{"formula": "digallium trisulfide (Ga2S3)", "sg": "P6_122, No. 178", "xc": "r2SCAN meta-GGA", "electron DOS effective mass [m₀]": 0.29, "effective density of states in the conduction band at 300 K [cm^-3]": 3.9e+18, "energy distance from the lowest conduction band to the next [eV]": 0.20, "hole effective mass [m₀]": 1.2, "hole density-of-states effective mass [m₀]": 1.5, "effective density of states for holes at T = 300 K [cm^-3]": 4.4e+19}
{"formula": "zinc aluminum sulfide (ZnAl2S4)", "sg": "I-4, No. 82", "xc": "r2SCAN meta-GGA", "incompressibility [GPa]": 52}
{"formula": "Ca8Ir2Ga", "sg": "C2/m", "xc": "r2SCAN meta-GGA", "real part ε1 of the complex permittivity for 633 nm light": -4.7, "imaginary permittivity ε″ at 633 nm": 13}
{"formula": "silver(II) pyrosulfate (AgS2O7)", "sg": "P-1, No. 2", "xc": "r2SCAN meta-GGA", "effective mass of holes at an angle of 20° to [10−1] [m₀]": 1.2, "effective mass of holes at an angle of 15° to [1−11] [m₀]": 2.4}